Relaxed structures from a DFT study of the aqueous oxidation of the Si-Si bond of SiF3-SiF3 (a cluster model of silicon) by HO2⁻; 3 further explicit waters, multistep oxidation

They can include metastable forms and fragments. Learned potentials proposed many of the starting structures.

The reactants' complex (6 F, 7 H, 5 O and 2 Si atoms, charge -1, singlet), relaxed in B3LYP-D4 in a continuum of water:
20
pbc="F F F"
F -1.806 -1.596 -1.188
Si -0.956 -0.894 -0.032
F -1.503 0.594 0.048
F 0.543 -0.906 -0.569
Si -1.227 -2.067 1.941
F -2.215 -3.299 1.681
F 0.098 -2.744 2.506
F -1.936 -1.24 3.101
O 1.183 1.96 -2.066
O 2.202 0.939 -2.34
O -0.931 0.973 -3.224
O 1.406 2.425 0.497
O 0.383 0.048 2.071
H 1.888 0.176 -1.826
H -0.699 0.059 -3.44
H -0.104 1.354 -2.769
H 1.056 1.64 0.95
H 1.307 2.228 -0.493
H 0.054 0.606 2.794
H 1.259 -0.256 2.359

The products' complex (6 F, 7 H, 5 O and 2 Si atoms, charge -1, singlet), relaxed in B3LYP-D4 in a continuum of water:
20
pbc="F F F"
F 0.657 -2.19 1.73
Si 0.088 -2.045 0.211
F 1.056 -3.3 -0.31
F -1.253 -2.839 -0.26
Si 1.361 0.535 -1.107
F 2.42 0.605 -2.353
F 2.64 0.266 -0.033
F 0.093 0.899 -2.241
O 0.68 -0.933 -0.797
O -2.333 0.402 -1.027
O 0.958 1.907 -0.229
O -1.127 -0.811 0.978
O 0.026 1.169 2.262
H -1.557 0.656 -1.571
H 0.222 2.414 -0.604
H -2.77 1.237 -0.8
H -1.673 -0.332 0.279
H -0.705 -0.093 1.549
H 0.47 1.553 1.469
H 0.746 0.899 2.854

An intermediate (6 F, 7 H, 5 O and 2 Si atoms, charge -1, singlet), relaxed in B3LYP-D4 in a continuum of water:
20
pbc="F F F"
F 1.871 1.889 0.883
Si 0.565 2.016 -0.116
F 1.526 1.831 -1.468
F 0.211 3.572 -0.54
Si -0.908 2.171 1.749
F -0.934 0.992 2.866
F -2.475 2.517 1.503
F -0.476 3.44 2.685
O -0.296 0.647 -0.712
O -1.397 0.241 0.12
O 0.848 -3.232 -0.798
O -0.472 -1.952 1.198
O 0.37 -1.249 -2.616
H -1.045 -0.614 0.536
H 0.706 -2.573 -1.525
H 0.395 -4.038 -1.092
H 0.028 -2.463 0.507
H 0.182 -1.733 1.879
H 1.164 -0.935 -3.075
H 0.138 -0.528 -1.987

An intermediate (6 F, 7 H, 5 O and 2 Si atoms, charge -1, singlet), relaxed in B3LYP-D4 in a continuum of water:
20
pbc="F F F"
F -1.479 -1.882 2.192
Si -0.807 -0.962 1.011
F 0.725 -1.686 1.325
F -2.375 -0.353 0.604
Si -0.052 1.185 1.492
F 1.392 1.473 2.196
F -0.774 2.511 0.872
F -0.877 1.325 2.955
O -0.655 -1.698 -0.536
O -1.642 -1.416 -1.555
O 2.844 -0.693 -0.152
O -0.394 0.941 -2.414
O 1.004 1.242 -0.191
H -2.404 -1.071 -1.04
H 2.253 -1.302 0.333
H 2.987 -1.113 -1.015
H -0.913 0.121 -2.249
H -1.057 1.639 -2.536
H 1.747 0.574 -0.248
H 0.477 1.167 -1.045

An intermediate (6 F, 7 H, 5 O and 2 Si atoms, charge -1, singlet), relaxed in B3LYP-D4 in a continuum of water:
20
pbc="F F F"
F -2.167 0.994 2.221
Si -0.617 0.867 1.552
F 0.04 0.155 2.925
F -0.162 2.409 2.093
Si -1.311 1.717 -0.558
F -0.52 1.285 -1.919
F -1.121 3.345 -0.663
F -2.879 1.616 -0.998
O -0.819 -0.8 0.954
O -1.538 -0.826 -0.302
O 2.297 -1.409 -0.049
O 0.336 -1.989 -1.913
O 1.237 0.85 0.766
H -0.882 -1.252 -0.911
H 1.645 -1.701 -0.73
H 2.278 -2.1 0.631
H 0.179 -2.919 -2.144
H 0.468 -1.535 -2.761
H 1.895 1.329 1.296
H 1.641 -0.038 0.509

An intermediate (6 F, 7 H, 5 O and 2 Si atoms, charge -1, singlet), relaxed in B3LYP-D4 in a continuum of water:
20
pbc="F F F"
F -3.039 2.107 0.126
Si -1.503 1.617 0.482
F -1.133 3.148 1.085
F -0.646 1.856 -0.92
Si -0.446 0.26 2.094
F -1.392 -0.443 3.237
F 0.226 1.374 3.158
F 0.963 -0.616 2.069
O -1.068 -0.9 0.758
O -2.046 -0.059 0.076
O 2.687 -1.493 0.021
O 0.344 -1.775 -1.084
O -0.123 0.001 -2.914
H -0.26 -1.413 -0.278
H 2.338 -1.081 0.834
H 3.259 -0.82 -0.382
H 0.215 -1.117 -1.85
H 1.3 -1.681 -0.759
H 0.652 0.278 -3.427
H -0.331 0.756 -2.328
